First-principles data

1. BaMnAsCl (space group Cm, monoclinic), biaxially strained by +3.6% in the (001) plane: rev-vdW-DF2 volume 30.0 Å³/atom
2. Ni3PtSi4 (space group Pm), +2.4% uniaxial strain along [001], other dimensions held: PET-OMAD-S (machine-learned potential) energy relative to the unstrained cell 5.150 meV/atom, uniaxial stress, positive in tension 5.336 GPa
3. CsCl-type CaCd: GGA-PBEsol density of states within about 0.2 eV of the Fermi level 0.640 states/eV per atom, mean Fermi velocity 7.037 10⁵ m/s, Drude plasma energy (mean over directions) 6.138 eV, resistivity times mean free path, ρλ (mean over directions) 10.72 10⁻¹⁶ Ω m²
4. LiSbS2 (space group C2/c): GGA-PBEsol shortest distance from Li to another atom 2.668 Å
5. Cd₂SnZnO₄ (space group Pm, monoclinic), +2.4% biaxial (001) strain at constant perpendicular cell length: revPBE+D3(BJ) computed band gap 0.00 eV
6. ordered Ge₀.₅Si₀.₅O₂ (space group P-4m2, tetragonal), P = 5 GPa: GGA-PBEsol volume 10.0 Å³/atom
7. LiSnVO₄ (space group Imma, orthorhombic): PBE+U volume 12.0 Å³/atom
8. wurtzite GaN (space group P6₃mc, hexagonal), biaxially strained by +2% in the (0001) plane: Stillinger-Weber (force field) energy relative to the unstrained cell 11.56 meV/atom, mean in-plane stress, positive in tension 7.911 GPa